r2SCAN+U gives Ba2CrAmO6 [Fm-3m] an electron effective mass of 2.00 m₀.